Simulation summary

## ordered InSbS1.5Te1.5 (P2/m, monoclinic)
optB88-vdW results
remark: doubtful: it includes the strain energy of another functional's geometry
heat of formation: -0.33 eV per atom